## LiPbLaSe3 (Imm2)
r2SCAN, of the electrons alone, at long wavelengths results
birefringence: 0.384
refractive index: 2.870

## potassium sulfide (Fm-3m), carriers: holes
PBEsol, with the gap widened to HSE06's results
electronic permittivity with the gap widened to HSE06's: 2.9
static permittivity with the gap widened to HSE06's: 5.9

## CdCl (Immm)
r2SCAN+rVV10 results
remark: without LO-TO splitting
top optical phonon: 229 cm⁻¹

## Bi3O2S3 (I4/mmm)
r2SCAN+rVV10 results
energy of formation: -0.84 eV per atom